Formula  Symmetry  Case  Theory  Computed lowest direct band-gap energy E_dir [eV]
monoclinic Ga2S2Te  Cc, No. 9  +3% uniaxial deformation along [100], cell otherwise fixed  LDA  1.517
rhombohedral SrCaAsI  R3m, No. 160  -  LAK  2.261